We ran DFT-PBEsol on SiC7 (space group P-43m) and found that its wavenumber of the lowest-lying optical phonon at the Brillouin zone centre (negative if imaginary) is 522.2 cm⁻¹ and its average high-frequency dielectric constant is 6.519.
When Pb2CGe (space group #156) is calculated with PET-OMat-S (machine-learned potential), the wavenumber of the lowest-lying optical phonon at the Brillouin zone centre (negative if imaginary) is -27.61 cm⁻¹.
When ScMnNi2P2 (space group #31) is calculated with SevenNet-0 (machine-learned potential), the wavenumber of the lowest-lying optical phonon at the Brillouin zone centre (negative if imaginary) is 105.2 cm⁻¹.
We ran PET-MAD-S 1.6 (machine-learned potential) on AlBNAs (space group R3m) and found that its wavenumber of the lowest-lying optical phonon at the Brillouin zone centre (negative if imaginary) is 70.24 cm⁻¹.
We ran DFT-PBEsol on PbSiC2 (space group #156) and found that its wavenumber of the lowest-lying optical phonon at the Brillouin zone centre (negative if imaginary) is 136.1 cm⁻¹.
We ran MACE-MPA-0 (machine-learned potential) on AlIn2GaO6 (space group P-6m2) and found that its wavenumber of the lowest-lying optical phonon at the Brillouin zone centre (negative if imaginary) is 86.29 cm⁻¹.
When dicobalt phosphide (space group #225) is calculated with DFT-PBE, the wavenumber of the lowest-lying optical phonon at the Brillouin zone centre (negative if imaginary) is 298.0 cm⁻¹.
We ran PBE+D3(BJ) on Mo4Se5Te3 (space group #6) (under biaxial strain of -1.5% in the (001) plane) and found that its wavenumber of the lowest-lying optical phonon at the Brillouin zone centre (negative if imaginary) is 29.92 cm⁻¹.
When Zn2PBr (space group R3m) is calculated with DFT (LDA), the wavenumber of the lowest-lying optical phonon at the Brillouin zone centre (negative if imaginary) is 40.08 cm⁻¹.
We ran GFN1-xTB (tight binding) on rock-salt InN (space group Fm-3m) (+1.5% biaxial strain in the (001) plane, other dimensions held) and found that its wavenumber of the lowest-lying optical phonon at the Brillouin zone centre (negative if imaginary) is 227.2 cm⁻¹.
We ran PBE+D3(BJ) on 3R-MoSSe and found that its wavenumber of the lowest-lying optical phonon at the Brillouin zone centre (negative if imaginary) is 206.4 cm⁻¹, its average high-frequency dielectric constant is 14.02 and its static refractive index n(0) averaged over directions is 3.745.
When fluorite-type CoSi2 (space group Fm-3m) (+0.8% biaxial strain in the (110) plane) is calculated with GFN1-xTB (tight binding), the wavenumber of the lowest-lying optical phonon at the Brillouin zone centre (negative if imaginary) is 296.0 cm⁻¹.
When MoSeTe (space group #164) is calculated with PBE+D3(BJ), the wavenumber of the lowest-lying optical phonon at the Brillouin zone centre (negative if imaginary) is 31.18 cm⁻¹.
We ran DFT-PBE on SrIn2Si2 (space group #139) and found that its wavenumber of the lowest-lying optical phonon at the Brillouin zone centre (negative if imaginary) is 65.37 cm⁻¹.
When CaPb3 (space group #221) is calculated with vdW-DF-cx, the wavenumber of the lowest-lying optical phonon at the Brillouin zone centre (negative if imaginary) is 37.73 cm⁻¹.
We ran GFN1-xTB (tight binding) on wurtzite GaAs (space group P63mc) (at 1 GPa) and found that its wavenumber of the lowest-lying optical phonon at the Brillouin zone centre (negative if imaginary) is 45.13 cm⁻¹.
We ran DFT-PBE on PbCdSeTe (space group #160) and found that its wavenumber of the lowest-lying optical phonon at the Brillouin zone centre (negative if imaginary) is 42.45 cm⁻¹.
When LiBiO2 (space group #166) is calculated with SevenNet-0 (machine-learned potential), the wavenumber of the lowest-lying optical phonon at the Brillouin zone centre (negative if imaginary) is -169.6 cm⁻¹.
When WMoS2Se2 (space group P-6m2) (+1.5% uniaxial strain along [1-100]) is calculated with PBE+D3(BJ), the wavenumber of the lowest-lying optical phonon at the Brillouin zone centre (negative if imaginary) is 28.70 cm⁻¹.
We ran PET-MAD-S 1.6 (machine-learned potential) on Cs2SiS4 (space group #12) and found that its wavenumber of the lowest-lying optical phonon at the Brillouin zone centre (negative if imaginary) is 39.29 cm⁻¹.
In the lab, unstrained SrTiO3 (Pm-3m) shows an electronic permittivity of 6.1 (from refractive index squared). In the lab, unstrained SrTiO3 (cubic, Pm-3m) shows a refractive index of 2.41 (mean index). We ran DFT-PBE on STO (space group #38) (under biaxial strain of +2% in the (010) plane) and found that its wavenumber of the lowest-lying optical phonon at the Brillouin zone centre (negative if imaginary) is -151.6 cm⁻¹, its average high-frequency dielectric constant is 5.717 and its static refractive index n(0) averaged over directions is 2.391.
When TiSnS3Se (space group P3m1) is calculated with MACE-MPA-0+D3(BJ) (machine-learned potential), the wavenumber of the lowest-lying optical phonon at the Brillouin zone centre (negative if imaginary) is 29.12 cm⁻¹.
When wurtzite ZnS (space group P63mc) (+2% biaxial strain in the (0001) plane, other dimensions held) is calculated with PET-MAD-S 1.6 (machine-learned potential), the wavenumber of the lowest-lying optical phonon at the Brillouin zone centre (negative if imaginary) is 71.39 cm⁻¹.
We ran DFT-r2SCAN on Ca2Sc2CAs2 (space group #187) (uniaxially strained by +3.6% along [0001]) and found that its wavenumber of the lowest-lying optical phonon at the Brillouin zone centre (negative if imaginary) is 73.67 cm⁻¹.